When thermal ALD of Ru on Ru(0001) from [RuCl2(CO)3]2, then AlH3(N(CH3)3) (doses: 10 Pa for 2 s then 100 Pa for 10 s, with 5 s purges) is calculated with a mean-field microkinetic model on rev-vdW-DF2 (worse than guessing on published processes) (remark: this model missed its lab check; the model has no sink for the precursor's carbon, so any that stays limits growth; some by-products' volatility is assumed; saturation is unsure, as dense layers rebuild the surface; by-products leave only because the model's crowding weakens their binding; the cycles deposit an excess of the co-reactant's metal, off the film's composition, with solid Ru2Al3 favoured; the co-reactant alone keeps depositing its own metal; the outcome rests on a by-product's vapour pressure, which is very unsure), the net areal density of Ru atoms added per cycle at 200 °C is 2.7 atoms/nm².